Simulation summary

The etch step (*O)3Si(NH2) + HCl(g) → (*O)3SiCl + NH3(g) (HCl replacing NH2) on α-cristobalite SiO2 cut along the (101) plane and hydroxylated to 4.9 Q³ Si–OH groups per nm² (cell area 1.63 nm²) was studied in r2SCAN+rVV10 (remark: the saddle covers only a later part of the step), where its ZPE correction to the activation energy from the adsorbed state equals -0.01 eV.

The etch step CHF3(g) → CHF2 (on 1 S) + F (on 1 Zn) (CHF3 breaking its C-F bond) on bare zinc-blende ZnS(110) (1.22 nm² cell) was studied in r2SCAN+rVV10, where its zero-point correction to the activation barrier from the adsorbed state equals -0.05 eV, its difference in zero-point vibrational energy between the transition state and the separated reactants equals -0.03 eV, its zero-point correction to the adsorption energy before reaction equals 0.02 eV and its zero-point correction to ΔEr, infinitely separated reactants to product equals -0.02 eV.

Within r2SCAN+rVV10, the etch step *In + *AsH2 + HF(g) → *In-F + AsH3(g) (HF turning AsH2 into AsH3; once the site has reacted with 2 HF) on (110) face of InAs with no preadsorbed species (cell area 1.57 nm²) (remark: the saddle covers only a later part of the step) is found to have a ZPE correction to the activation energy from the adsorbed state of -0.14 eV and a transition-state ZPVE relative to that of the separated reactants of -0.05 eV.

The reaction N-Ti(NMe2)3* + N2H4 → N-Ti(NMe2)2(NHNH2)* + HNMe2 (co-reactant's ligand exchange; following N-H* + Ti(NMe2)4 → N-Ti(NMe2)3* + HNMe2; the grafted Ti is bonded to one NH of the surface) on β-Si3N4(0001) with 6.0 NH2 and 6.0 NH per nm² (1.50 nm² cell) was studied in r2SCAN+rVV10, where its zero-point energy correction to the activation barrier from the adsorbed state equals -0.16 eV, its vibrational zero-point contribution to the saddle-point energy relative to the reactants at infinite separation equals -0.08 eV, its zero-point energy correction to the adsorption energy before reaction equals 0.08 eV and its ZPE correction to the reaction energy from separated reactants to separated products equals -0.03 eV.